First-principles data

rev-vdW-DF2 predicts that LiSnP in No. 186 has a density of 3.96 g/cm³ and an energy above competing phases of 54 meV/atom.
DFT-r2SCAN predicts that half-Heusler ScNiSb has a density of 6.67 g/cm³, an energy above competing phases of -239 meV/atom and a cohesive energy of 4.73 eV/atom.
DFT-r2SCAN predicts that Ca3P2 in I-42d (no spin) has a density of 2.24 g/cm³ and a cohesive energy of 3.60 eV/atom. Experimentally, Ca3P2 (phase not stated) has a density of 2.51 g/cm³.
r2SCAN+U gives MgCoO₂ in No. 11 a density of 5.03 g/cm³ and an energy above competing phases of 4 meV/atom.
DFT-r2SCAN gives LuCoSi in No. 186 a density of 8.90 g/cm³, a cohesive energy of 5.16 eV/atom and a states at Fermi level of 0.58 per eV per atom.
r2SCAN+rVV10 predicts that NaFeS₂ in No. 166 has a density of 3.29 g/cm³, an energy above competing phases of 77 meV/atom and a cohesive energy of 3.89 eV/atom.
DFT-r2SCAN gives U4ON3 in R-3m a density of 14.23 g/cm³, a cohesive energy of 6.67 eV/atom and a states at Fermi level of 0.79 per eV per atom.
DFT-r2SCAN predicts that stannite Cu2CdGeSe4 in I-42m has a density of 5.65 g/cm³, an energy above competing phases of 3 meV/atom and a cohesive energy of 3.27 eV/atom. Experimentally, it has a density of 5.707 g/cm³ (stannite, 300 K, X-ray).
DFT-r2SCAN gives NaSbO₃ in No. 204 a density of 5.59 g/cm³ and a cohesive energy of 4.15 eV/atom. In the lab, NaSbO3 (brizziite, R-3) shows a density of 4.95 g/cm³ (calculated from X-ray cell).
DFT-r2SCAN gives UFe2Si2 in I4/mmm (no spin) a density of 9.52 g/cm³, a cohesive energy of 5.17 eV/atom and a states at Fermi level of 0.415 per eV per atom.
r2SCAN+rVV10 gives TaReTe4 in Pmma a density of 9.28 g/cm³ and a cohesive energy of 4.64 eV/atom.
r2SCAN+rVV10 gives GaSbO₄ in No. 13 (without spin polarization) a density of 6.74 g/cm³ and a cohesive energy of 4.73 eV/atom. Measurements on GaSbO4 (tetragonal, P42/mnm) find a density of 6.57 g/cm³ (powder, from lattice parameters, X-ray density).
DFT-r2SCAN gives Heusler Rh₂CuSn a density of 11.05 g/cm³, an energy above competing phases of -87 meV/atom, a cohesive energy of 4.85 eV/atom and a states at Fermi level of 0.39 per eV per atom.
DFT-r2SCAN predicts that Sc₂Co₃Si₅ in No. 15 has a density of 4.99 g/cm³, an energy above competing phases of -20 meV/atom, a cohesive energy of 5.24 eV/atom and a states at Fermi level of 0.28 per eV per atom.
r2SCAN+rVV10 predicts that FeCr2Te4 in C2/m has a density of 6.66 g/cm³, an energy above competing phases of 42 meV/atom, a cohesive energy of 3.52 eV/atom and a states at Fermi level of 0.35 per eV per atom.
DFT-r2SCAN gives HgSiO₃ in No. 62 a density of 6.48 g/cm³, an energy above competing phases of 46 meV/atom and a cohesive energy of 4.66 eV/atom.